First-principles data

| crystal | case | theory | remark | net growth per cycle (GPC) of Pt at 100 °C [atoms/nm²] | net growth per cycle (GPC) of Si at 100 °C [atoms/nm²] | net growth per cycle (GPC) of Pt at 200 °C [atoms/nm²] | net growth per cycle (GPC) of Si at 200 °C [atoms/nm²] | net growth per cycle (GPC) of Pt at 300 °C [atoms/nm²] | net growth per cycle (GPC) of Si at 300 °C [atoms/nm²] |
|---|---|---|---|---|---|---|---|---|---|
| thermal ALD of PtSi on Si-terminated PtSi(011) (axes b < a < c) from Pt(MeCp)(CH3)3, then SiH4, then H2 | doses: 10 Pa for 2 s then 100 Pa for 10 s then 100 Pa for 10 s, with 5 s purges | a mean-field microkinetic model on optB88-vdW//rev-vdW-DF2 (worse than guessing on published processes) | this model missed its lab check; growth from the precursor alone may be false; the model has no sink for the precursor's carbon, so any that stays limits growth; saturation is unsure, as dense layers rebuild the surface; no growth of PtSi, with solid SiC favoured; that may be false, as this functional puts deposition too far uphill | 0.00 | 0.00 | 0.00 | 0.00 | 0.00 | 0.00 |